DFT results

Crystal; Space group; System; Method; Volume [Å³ per atom]
In2NAs; P-4m2; -; PBEsol; 21.0
CdZn2In2O6; R3m; P = 2.5 GPa; N12; 13.1